First-principles data

DFT (PBEsol) gives Li2AuIn (F-43m) a resistivity at 300 K of 8.9 μΩ cm.
r2SCAN meta-GGA predicts that Ni$_3$In$_2$Se$_2$ shandite has a volume of 17.1 Å³/atom.